## Sn$_{2}$InCu$_{2}$Ag$_{3}$ (space group Pm), point defect Au$_\text{Ag}$ (next to 2 Ag, 4 Cu, 2 In and 3 Sn), 1 of 12 replaced
SG4 results
remark: doubtful: it includes the strain energy of another functional's geometry
substitution energy: -0.2 eV

## GaAu$_{2}$Zr (space group Fm-3m), point defect Cd$_\text{Au}$, 1 of 16 replaced
PET-OMat-S (machine-learned potential) results
substitution energy: 0.9 eV

## GeSb2Te4 (space group R3m), Si substituting for Ge, 1 in 4
HSE06 results
remark: doubtful: it includes the strain energy of another functional's geometry
substitution energy: 0.6 eV

## In$_{2}$AcRbBr$_{6}$ (space group R3), point defect Tl$_\text{In}$ (site 1 of 2), 1 of 6 replaced
PBEsol results
substitution energy: -0.4 eV